formula  space group  method  5p orbital population per Ba atom (occupied states)  occupied Ba 5p band center relative to the Fermi level [eV]  4d orbital population per Rh atom (occupied states)  occupied Rh 4d band center relative to the Fermi level [eV]  5s orbital population per In atom (occupied states)  occupied In 5s band center relative to the Fermi level [eV]
Ba-Sr-Rh-In compound BaSrRhIn  R3m  r²SCAN+rVV10  6.0  -14.24  8.7  -1.95  1.5  -5.82